| Formula | Symmetry | Case | Theory | Remark | Result |
|---|---|---|---|---|---|
| C54-TiSi2(111), Si-terminated: cyclo[CH(SiH3)CHCHCHCH]* → cyclo[CH(SiH2)CHCHCHCH]* + H* | - | - | RPBE//rev-vdW-DF2 | not checked against measurements | ΔE_rxn (species adsorbed separately) -0.29 eV |
| alpha-quartz SiO2 | P3221 | F on O's site next to a vacancy of Si, charge -2, C1 symmetry | RPBE at r2SCAN's lattice | - | bond length r(F–Si) in the defect centre 1.581 Å |
| wurtzite AlN | - | C_{i} center, net spin 1 μB at charge -1 and 0 μB at charge -2, in a metastable form at charge -2 | r²SCAN | - | total mass-weighted distortion ΔQ (-1/-2) 2.07 amu^½ Å; maximum ionic displacement between the -1 and -2 charge states 0.26 Å |
| bare monoclinic ZrO2(-111) | - | etch step *OH + *OH → *O + H2O(g) (H2O forming from OH and a neighbouring OH; once the site has reacted with 2 HBr), 1.33 nm² cell | r2SCAN+rVV10 | not checked against measurements; a higher saddle may lie on the way; the initial surface may have a lower form; the saddle covers only a later part of the step | activation energy barrier 1.19 eV |
| Σ3 (111)[1-10] symmetric tilt grain boundary in CsCl-type IrAl | - | pulled along its normal at 0 K with the lateral lattice held, 32-site bicrystal 4.2 Å across at its narrowest with boundaries 14 Å apart, 450 eV cutoff, strain counted from the clean bicrystal's length, tension positive | GGA-PBEsol | - | normal component of stress at 0% extension 0.4 GPa; normal component of stress at 3% extension 10.1 GPa; normal component of stress at 6% extension 17.3 GPa; normal component of stress at 9% extension 22.6 GPa; normal component of stress at 12% extension 26.4 GPa; normal component of stress at 15% extension 29.0 GPa |
| BN | F-43m | F on N's site, neutral, 1e20 defects/cm³ | PBEsol (partly with r2SCAN force constants) + T-matrix and Boltzmann transport | the same calculation in r2SCAN missed its lab check; from a small supercell, whose images affect the defect strongly; rough, as a distortion around the defect is nearly unstable | mean phonon-defect scattering rate τ⁻¹ at a frequency of 3 THz 1.1 ns⁻¹; mean phonon-defect scattering rate τ⁻¹ at a frequency of 4 THz 8.9 ns⁻¹; mean phonon-defect scattering rate τ⁻¹ at a frequency of 6 THz 55 ns⁻¹; mean phonon-defect scattering rate τ⁻¹ at a frequency of 8 THz 17 ns⁻¹; mean phonon-defect scattering rate τ⁻¹ at a frequency of 12 THz 110 ns⁻¹; mean phonon-defect scattering rate τ⁻¹ at a frequency of 16 THz 130 ns⁻¹ |
| orthorhombic TiSi | Pnma | titanium-on-silicon-site plus silicon monovacancy pair | r²SCAN | not checked against measurements; a lower path may exist; uses lower magnetic states in which it wasn't relaxed | ΔVm (c axis) 9.7 Å³; harmonic TST attempt frequency (Vineyard) for hops along c 6.4 THz; absolute value of the imaginary vibrational frequency at the transition state for the jump along the c axis 3.2 THz |
| free pair of neutral antimony and rhenium atoms | - | lowest electronic state found, classical scattering by the repulsive part of the potential, by centre-of-mass energy | scalar-relativistic PBE0 | not checked against measurements | cross section for momentum transfer at an energy of 100 eV 5.69 Å²; cross section for momentum transfer at an energy of 300 eV 3.68 Å²; cross section for momentum transfer at an energy of 1000 eV 2.11 Å²; cross section for momentum transfer at an energy of 3000 eV 1.19 Å² |
| (2×2) phase of oxygen on Ru(0001) (0.25 monolayer, threefold hcp sites) after chlorine adsorption to a coverage of 11.9 atoms nm⁻² | - | removal of one surface atom as RuCl(g), 1.01 nm² cell | r2SCAN+rVV10 | not checked against measurements; a rebuilt layer, which a real surface needn't reach; an upper bound | lowest removal energy found among the sites, with any ligands supplied by the surface 5.29 eV |
| reaction Ta((CH3)3CN)(N(CH3)2)2(NH2)* + H* → Ta((CH3)3CN)(N(CH3)2)(NH2)* + HN(CH3)2* on N-terminated ε-TaN(10-11) | - | - | r2SCAN+rVV10//rev-vdW-DF2 | the same calculation in rev-vdW-DF2 missed its lab check; a lower minimum lies just before the saddle | reaction barrier referenced to the separately adsorbed reactants 1.70 eV |
| low-density amorphous InGaZnO4 (5.53 g/cm³) | - | O atom (bonded to 2 Ga and 1 Zn; 3.70 Å from the defect) at an O vacancy holding one H (charge +1; as H on metal; the missing O was bonded to 1 Ga and 3 Zn; nearest metals Ga at 1.9 Å, Zn at 2.1 Å, Zn at 2.7 Å, Zn at 3.3 Å and Zn at 3.4 Å) | r²SCAN | such values missed their lab check; a learned potential made the glass | electric quadrupole coupling constant C_Q of the O-17 nucleus 5.68 MHz; quadrupolar asymmetry parameter ηQ 0.31 |
| initially adsorbate-free p(2×2) asymmetric-dimer Si(100) slab with F added at an areal density of 13.5 nm⁻² | - | one impact of a neutral 25 eV Ar atom, incident along the normal, aimed at a point 0.1 Å from the middle of the widest gap between the top atoms, on a line that passes 1.44 Å from F 0.5 Å below the top and 0.89 Å from Si 3.5 Å below the top, slab at 0 K, depths below the host's highest atom, negative above it | r2SCAN molecular dynamics | one trajectory, not a mean | depth coordinate of the projectile at time 672.5 fs -2.59 Å |
| LaCuAl3 | I4mm | r2SCAN structure | r2SCAN + SOC + Boltzmann transport with a constant relaxation time | the same calculation in r2SCAN missed its lab check on Hall coefficients for a constant mean free path | ordinary RH (B ∥ a, B → 0, 295 K) 1.58 ×10⁻¹⁰ m³/C; initial slope dρ_H/dB of the ordinary Hall resistivity at 295 K for B ∥ c (negative if electron-like) 0.650 ×10⁻¹⁰ m³/C; 295 K ordinary Hall coeff. (low field, avg. over directions, − for electrons, + for holes) 1.27 ×10⁻¹⁰ m³/C |
| vacant O site in amorphous In–Ga oxide (In:Ga = 1:1) | - | 180-atom sample no. 8 | HSE06 (relaxed in HSE06) | a learned potential made the glass; not checked against measurements | Em (long-range, from the deepest site), q = +2 1.72 eV |
| Ti-site-substituted BaTiO3 in the perovskite structure (1 Sn per 8 f.u.) | - | stress-free, space group R3m, pseudocubic axes a ≤ b ≤ c | LDA | not checked against measurements; includes local shifts around the defects | avg. Ti polar shift ∥ a 0.076 Å; b component of the average Ti polar displacement 0.076 Å; polar displacement parallel to c averaged over titanium sites 0.076 Å |
| lone Zr atom on a substrate-free h-BN monolayer having a single vacancy at an B site | - | - | r2SCAN+rVV10 | not checked against measurements; leaving the opening costs more | energy barrier for passing through the monolayer from the landing site 2.15 eV |
| amorphous Si3N4 surface with 4.3 NH2 nm⁻² and 4.3 NH nm⁻² | - | reaction Mo(CO)6 → Mo(CO)5* + CO at a full inhibitor layer of 2,2,6,6-tetramethyl-3,5-heptanedione (enol) (bound by Hthd + NH2* → C11H19O2* + NH3; 1.7 per nm²), 1.16 nm² cell | ωB97M-V//r2SCAN+rVV10 | not checked against measurements; from a constrained structure, not a true saddle; its edge-sharing tetrahedra may be unusually reactive; one patch of a glass that a learned potential made; the slab has a lower form | ETS relative to the separated reactants 5.10 eV; Ea from the adsorbed state 5.60 eV; change in transition-state energy on inhibition, inhibited minus uninhibited, most favourable site on each surface 4.53 eV |
| reaction of HCl with GeCl3(OGeH3) in water to give GeCl4 and GeH3(OH) | - | undissociated molecules at 1 mol/L in pure water, no explicit solvent | DLPNO-CCSD(T)/CBS//B3LYP-D4 plus ωB97M-V/SMD solvation | checked against only a few measurements | free-energy change ΔG from reactants to products at 25 °C -9.9 kJ/mol |
| GaF3 in amorphous form | - | reaction Ga* + 3 F* + Hacac(g) → Ga vacancy + GaF2(acac)(g) + HF(g) at a top Ga atom (originally bonded to 5 F), 1.39 nm² cell | RPBE//r2SCAN+rVV10 | r2SCAN+rVV10 missed its lab check on which materials etch; one site of one small amorphous model | overall ΔE per removed atom 0.96 eV |
| Al2O3 on In-terminated InAs(001) | - | Al atom (bonded to 5 O at 1.81 to 2.21 Å; 1.4 Å into the amorphous Al2O3 from the interface) in a stack | HSE06 ΔSCF | atoms' shifts narrowly missed their lab check; one small model of the interface; the frozen core made Al's shifts 12% off in test molecules | aluminum 2p binding energy minus its average over the interior of the amorphous Al2O3 layer 0.44 eV |
| free pair of neutral cesium and lutetium atoms | - | lowest electronic state found, relative to the separate atoms | scalar-relativistic MP2 | not checked against measurements | pair interaction energy at an interatomic distance of 1.2 Å 135.0 eV; pair interaction energy at an interatomic distance of 1.3 Å 93.28 eV; pair interaction energy at an interatomic distance of 1.4 Å 64.52 eV; pair interaction energy at an interatomic distance of 1.5 Å 44.86 eV; pair interaction energy at an interatomic distance of 1.6 Å 31.76 eV; pair interaction energy at an interatomic distance of 1.8 Å 16.26 eV |
| Gd-doped monoclinic Hf0.5Zr0.5O2 (P21/c) with Gd on 12.5% of cation sites and charge-compensating vacancies on 3.12% of O sites | - | stress-free, one quasi-random Hf14Zr14Gd4O62 cell | r2SCAN+rVV10 | - | one third of the trace of the static dielectric tensor at fixed strain 18.4; lowest principal static κ at fixed strain 15.7; middle principal static relative permittivity at fixed strain 18.9; largest principal static dielectric constant at fixed strain 20.4 |
| monoclinic Ga2O3 | - | (Fe_{Ga} + H_{i}) complex, charge +1, at a 6-fold site of Ga, Cs symmetry, atom: the defect's H, with 1 O as neighbours | r²SCAN | - | ωE (stiffest axis, all other atoms clamped) 2023 cm⁻¹; Einstein wavenumber along the intermediate principal axis (all other atoms fixed) 1367 cm⁻¹; ν̃_E (softest axis, all other atoms fixed) 1308 cm⁻¹ |
| gas-phase abstraction Ru(Me-amd)2(CO)2 + H → Ru(CH3NC(CH3)NCH2)(Me-amd)(CO)2 + H2 | - | Me-amd: N,N'-dimethylacetamidinate | transition-state theory with Eckart tunneling on ωB97M-V//ωB97X-D3(BJ) | not checked against measurements | decadic logarithm of the fraction of reactive collisions in the infinite-pressure limit at 100 °C -4.1; decadic logarithm of the fraction of reactive collisions in the infinite-pressure limit at 200 °C -3.8; decadic logarithm of the fraction of reactive collisions in the infinite-pressure limit at 300 °C -3.6; decadic logarithm of the fraction of reactive collisions in the infinite-pressure limit at 400 °C -3.4 |